When O incorporated on the C sublattice in 4H-SiC (4H phase, +2 charge state, C_3v configuration) is calculated with RPBE at r2SCAN's lattice, the mean distance from O to 4 Si neighbours (for the defect's O) is 2.006 Å.